First-principles data

| formula | system | method | remark | result |
|---|---|---|---|---|
| (100) face of Si0.5Ge0.5 with a dimer reconstruction of 2×1 periodicity and one chemisorbed chlorine per dimer atom | one impact of a neutral 25 eV Ar atom, incident along the normal, aimed at a point 0.1 Å from the middle of the widest gap between the top atoms, on a line that passes 1.85 Å from Ge 1.2 Å below the top and 0.23 Å from Ge 2.5 Å below the top, slab at 0 K | r2SCAN meta-GGA | not checked against measurements; one trajectory, not a mean | lasting energy change (of the relaxed slab and whatever left it, at rest, over the untouched slab and the free projectile) 6.62 eV |
| F-terminated Si(100)-(2×1) (one F per dimer atom) | one impact of a neutral 25 eV Ar atom, incident along the normal, on a line that passes 1.28 Å from F 1.5 Å above the top and 1.26 Å from Si at the top, slab at 0 K | PBEsol on r2SCAN geometries | not checked against measurements; one trajectory, not a mean | lasting energy change (of the relaxed slab and whatever left it, at rest, over the untouched slab and the free projectile) 1.92 eV |
| clean m-HfO2(-111) | one impact of a neutral 25 eV Cl atom, incident along the normal, on a line that passes 0.80 Å from O 1.2 Å below the top and 1.59 Å from Hf 1.2 Å below the top, slab at 0 K | RPBE on r2SCAN geometries | not checked against measurements; one trajectory, not a mean | lasting energy change (of the relaxed slab holding the Cl and whatever left it, at rest, over the untouched slab and the free projectile) 0.22 eV |
| clean (111)-oriented copper surface | one impact of a neutral 5 eV Cl atom, incident along the normal, aimed at a point 0.1 Å from the highest Cu atom, on a line that passes 0.10 Å from Cu at the top and 1.36 Å from Cu 2.1 Å below the top, slab at 0 K | r2SCAN+rVV10 on r2SCAN geometries | not checked against measurements; one trajectory, not a mean | lasting energy change (of the relaxed slab holding the Cl and whatever left it, at rest, over the untouched slab and the free projectile) -3.67 eV |